First-principles data

Crystal	Symmetry	Theory	Result
In0.5Ga0.5As/GaAs0.4375Sb0.5625 on InP(001)	-	HSE06 with spin–orbit coupling	CBO (second layer − the first layer) 0.470 eV; VBO (first layer − the second layer) -0.429 eV; theoretical band gap of the first layer 0.652 eV; theoretical band gap of the second layer 0.693 eV
ScZrCo2 intermetallic	Fm-3m	r2SCAN	maximum local moment m_max 1.31 μB; magnetization 0.22 T; absolute DOS spin polarization at EF 50 %; FM stabilisation energy against the most favourable competing order 75 meV per magnetic atom